{"compound": "ZrNiAl-type GdPdAl(10-10) surface", "system": "6.2 Å film", "method": "optPBE-vdW", "WF [eV]": 3.06}
{"compound": "Ti3Sn5O16", "space_group": "C2", "method": "r2SCAN meta-GGA", "remark": "doubtful", "mh* (harmonic average over directions) [mₑ]": 2.360}
{"compound": "Ba5ZnCd5", "space_group": "Amm2", "method": "HSEsol+SOC", "electronic DOS in a window of about ±0.4 eV centered on the Fermi energy [states/eV per atom]": 0.775}
{"compound": "PdAg(11-20) surface", "space_group": "P-6m2", "system": "5.6 Å film", "method": "DFT (PBEsol)", "electronic DOS in a window of about ±0.2 eV centered on the Fermi energy [states/eV per atom]": 0.720}
{"compound": "scandium dioxide", "space_group": "C2/m", "method": "PBEsol+U", "volume per atom [Å3/atom]": 10.4}
{"compound": "Ca5PdAg4(101) surface", "space_group": "P4/mmm", "system": "14.1 Å film", "method": "HSE06 hybrid DFT", "calculated Eg [eV]": 0.00}
{"compound": "InBiS", "space_group": "C2/m", "system": "sheet, 2 layers", "method": "HSE06+D3", "conduction band minimum below the vacuum level [eV]": 3.49}
{"compound": "MgSnSi2O6", "space_group": "R3", "system": "sheet, 1 layer", "method": "r2SCAN+D3(BJ)", "calculated Eg [eV]": 4.18}
{"compound": "NiPdAuZn", "space_group": "Pmmm", "method": "WC", "electronic DOS in a window of about ±0.4 eV centered on the Fermi energy [states/eV per atom]": 0.934, "spin polarisation of the electronic states near the Fermi level [%]": -31.91, "maximum local spin moment [Bohr magnetons]": 0.340}
{"compound": "Ca2LaN2", "space_group": "R-3m", "method": "DFT-LDA", "electronic DOS in a window of about ±0.4 eV centered on the Fermi energy [states/eV per atom]": 0.241}
{"compound": "In2Sb3GaTe9", "space_group": "Cm", "method": "DFT-LDA", "remark": "doubtful: it includes the strain energy of another functional's geometry", "formation enthalpy [eV per atom]": -0.15}
{"compound": "BaSrPdAg(110) surface", "space_group": "F-43m", "system": "10.8 Å film", "method": "MS1", "remark": "doubtful", "electronic DOS in a window of about ±0.2 eV centered on the Fermi energy [states/eV per atom]": 0.680}